First-principles data

With DFT (PBEsol), we obtain for monoclinic HfTi3MoIr3 (space group C2/c, #15) an average DOS within approximately ±0.4 eV of the Fermi level of 0.583 states/eV per atom and a mixing energy relative to Ti4MoIr3 and Hf4MoIr3 in the I4/mmm structure of 24.62 meV per atom.
Calculations on a Mo(Zr) center in cubic ordered Zr3In0.5Al0.5 (space group Pm-3, #200) (1-in-24 replacement) with DFT (PBEsol) yield an average DOS within approximately ±0.4 eV of the Fermi level of 1.119 states/eV per atom.
Calculations on Sr2AlIn (space group Cm) with r2SCAN meta-GGA yield an average DOS within approximately ±0.4 eV of the Fermi level of 0.616 states/eV per atom.
With vdW-DF-cx, we obtain for a Ta(Hf) center in trigonal Hf2NbC3 (space group P-3m1, #164) (1-in-8 replacement) an average DOS within approximately ±0.4 eV of the Fermi level of 0.258 states/eV per atom.
With MS1, we obtain for a S(C) center (next to 2 Hf and 4 Ta) in tetragonal HfTa4C5 (space group I4/m, #87) (1-in-15 replacement) an average DOS within approximately ±0.4 eV of the Fermi level of 0.315 states/eV per atom.
Calculations on Ti substituting for Ca (4-fold site) in Ca5Pd2 (space group P-1) (1 in 20) with optB88-vdW yield an average DOS within approximately ±0.4 eV of the Fermi level of 0.768 states/eV per atom.
Calculations on a Nb(Ta) center (site 5 of 5) in monoclinic Ta5C2N3 (space group Cm, #8) (1-in-15 replacement) with DFT (PBEsol) yield an average DOS within approximately ±0.4 eV of the Fermi level of 0.450 states/eV per atom.
Calculations on a Be(Fe) center in tetragonal FeIr3 (space group P4/mmm, #123) (1-in-8 replacement) with DFT (PBEsol) yield an average DOS within approximately ±0.4 eV of the Fermi level of 1.058 states/eV per atom, a DOS spin polarization near EF of 1.33 %, a total spin moment ms of the cell of 2.457 μ_B and a maximum spin magnetic moment on a single atom of 2.351 μ_B.
Calculations on Ba2CaMnO6 (space group Fm-3m) with OFR2 yield an average DOS within approximately ±0.4 eV of the Fermi level of 0.707 states/eV per atom, a DOS spin polarization near EF of 60.33 % and a maximum spin magnetic moment on a single atom of 1.399 μ_B.
With DFT (PBEsol), we obtain for a Cu(Mn) center in tetragonal MnFe2Pd4Ni5 (space group P4/mmm, #123) (1-in-4 replacement) an average DOS within approximately ±0.4 eV of the Fermi level of 0.922 states/eV per atom, a DOS spin polarization near EF of -40.01 %, a total spin moment ms of the cell of 51.88 μ_B and a maximum spin magnetic moment on a single atom of 3.240 μ_B.
With r2SCAN meta-GGA, we obtain for triclinic Co2Rh4Ni5 (space group P-1, #2) an average DOS within approximately ±0.4 eV of the Fermi level of 1.048 states/eV per atom, a DOS spin polarization near EF of -47.34 % and a maximum spin magnetic moment on a single atom of 2.170 μ_B.
With DFT (PBEsol), we obtain for tetragonal Ba3AlO5 (space group I4/mcm, #140) an average DOS within approximately ±0.4 eV of the Fermi level of 0.817 states/eV per atom.
Calculations on a neutral Pu vacancy in PuPt2 (space group Fd-3m) (24-atom cell) with DFT-LDA yield an average DOS within approximately ±0.4 eV of the Fermi level of 2.307 states/eV per atom, a DOS spin polarization near EF of 75.99 %, a total spin moment ms of the cell of 35.38 μ_B and a maximum spin magnetic moment on a single atom of 4.881 μ_B.
With rVV10, we obtain for orthorhombic TaMoWReSe8 (space group Pmm2, #25) (remark: doubtful: the cells may be in different spin or electronic states, so their differences needn't come from the stated change) an average DOS within approximately ±0.4 eV of the Fermi level of 0.467 states/eV per atom, a G_VRH of 29.88 GPa and a polycrystalline Young's modulus (Hill) of 74.49 GPa.
With vdW-DF, we obtain for Zn substituting for Co in CsCo2Se2 (space group I4/mmm) (10% Zn) an average DOS within approximately ±0.4 eV of the Fermi level of 0.781 states/eV per atom, a DOS spin polarization near EF of -52.36 %, a total spin moment ms of the cell of 20.6 μ_B and a maximum spin magnetic moment on a single atom of 1.983 μ_B.
Calculations on hexagonal TiMo7N8 (space group P-6m2, #187) with DFT-LDA yield an average DOS within approximately ±0.4 eV of the Fermi level of 0.421 states/eV per atom.